Computed values

| crystal | space group | system | experiment | theory | remark | work function [eV] |
|---|---|---|---|---|---|---|
| TaWS4 | - | sheet | - | DFT-PBE | - | 5.83 |
| VSb$_2$ (vanadium antimonide) | I4/mcm | (101) facet, slab thickness = 8.4 Å | - | DFT-PBEsol | - | 4.20 |
| alpha-Bi(10$\bar{1}$1) slab | - | slab thickness = 15.1 Å | Bi (R-3m): work function 4.4 eV (average of many determinations) | DFT-PBE | - | 4.25 |
| HfVS$_4$ (hafnium vanadium sulfide) | P2/m | sheet, 1L nanosheet | - | DFT (LDA) | - | 5.97 |
| TiVO$_4$ (titanium vanadium oxide) | P$\bar{4}$2$_1$m | (100) facet, slab thickness = 6.8 Å | - | PW91 | - | 5.27 |
| intermetallic MgAg$_3$(100) slab | I4/mmm | slab thickness = 4.1 Å | - | DFT-r2SCAN | - | 4.08 |
| ordered In$_{0.5}$Ga$_{0.5}$Bi(001) slab | P$\bar{4}$m2 | slab thickness = 4.8 Å | - | DFT-PBEsol | doubtful | 4.63 |
| ordered W$_{0.5}$Mo$_{0.5}$(100) slab | Cmmm | slab thickness = 6.3 Å | - | DFT-PBE | - | 3.99 |
| ZrTaC$_2$ (zirconium tantalum carbide) | R$\bar{3}$m | (11$\bar{2}$0) facet, slab thickness = 9.6 Å | - | DFT-PBE | - | 3.61 |
| Sc2InGaN4 | P4/mmm | (110) surface, 6.7 Å film | - | DFT (LDA) | - | 4.48 |
| ZrVSi (zirconium vanadium silicide) | P4/nmm | (100) facet, slab thickness = 5.5 Å | - | DFT-PBE | - | 3.92 |
| NbWS$_4$ (niobium tungsten sulfide) | - | vanadium on the niobium site in a sheet, 1-in-6 replacement | - | DFT-PBEsol | - | 5.91 |
| TiRuSi (titanium ruthenium silicide) | Pnma | (001) facet, slab thickness = 14.5 Å | - | DFT-PBE | - | 3.60 |
| LiZn3 | P63/mmc | (0001) surface, 4.4 Å film | - | DFT-PBEsol | - | 3.86 |
| In$_2$AsBi | P4mm | sheet, N = 3 layers | - | r2SCAN+D3(BJ) | doubtful | 4.26 |
| GaTe (gallium telluride) | - | silicon on the gallium site (Si$_{\mathrm{Ga}}$) (site 2 of 3) in a sheet, 16.7% Si substitution | - | DFT (LDA) | doubtful | 3.36 |
| Heusler FeCo2Ge | Fm-3m | (110) surface, 4.0 Å film | - | DFT-PBEsol | - | 4.73 |
| MoReS$_4$ (molybdenum rhenium sulfide) | C2/m | sheet, N = 2 layers | - | DFT-r2SCAN | - | 4.49 |
| Ga4Se3S | - | Pb substituting for Ga (site 4 of 4) in a sheet, 1 in 16 | - | SCAN | doubtful | 4.60 |
| intermetallic PdNi$_2$(001) slab | C2/c | slab thickness = 4.2 Å | - | DFT-PBEsol | - | 5.20 |
| GePtS$_2$Se$_2$ | - | chlorine on the selenium site (Cl$_{\mathrm{Se}}$) in a sheet, 1-in-12 replacement | - | DFT-PBE | doubtful | 4.71 |
| CsCl-type RuSi(110) slab | Pm$\bar{3}$m | slab thickness = 12.4 Å | - | DFT (LDA) | - | 5.25 |
| MnS$_2$ (manganese sulfide) | Pa$\bar{3}$ | (001) facet, slab thickness = 11.0 Å | - | DFT-PBE | - | 4.88 |
| ZnO (zinc oxide) | - | (100) film, approximately 11 Å thick, with Cu on the outermost Zn sites | - | DFT-PBEsol | doubtful: a missing or small moment may come from starting with too little spin, or none | 5.76 |
| ordered Hf$_{0.5}$Zr$_{0.5}$Si | - | (010) film, thickness ≈ 11 Å, indices referred to the ordered cell | - | DFT-PBEsol | - | 3.92 |
| CSi$_4$(010) slab | C2/m | slab thickness = 3.5 Å | - | DFT-r2SCAN | - | 4.67 |
| ordered MnGa$_{0.5}$Al$_{0.5}$(110) slab | Pmmm | slab thickness = 6.5 Å | - | DFT-PBE | - | 4.55 |
| ordered Zr$_{1.5}$Ti$_{0.5}$N(010) slab | Amm2 | slab thickness = 3.8 Å | - | DFT-PBE | - | 3.52 |
| Li2ZnGe | F-43m | (110) surface, 4.3 Å film | - | DFT-PBEsol | - | 3.19 |
| MnCoSi (manganese cobalt silicide) | Pnma | (001) facet, slab thickness = 13.6 Å | - | DFT-PBE | - | 3.93 |
| HfSiS(100) slab | P4/nmm | slab thickness = 5.3 Å | - | WC | - | 4.31 |
| trigonal Te(0001) slab | - | slab thickness = 15.9 Å | Te (P3121): work function 4.7 eV (contact potential) | DFT-PBE | - | 4.63 |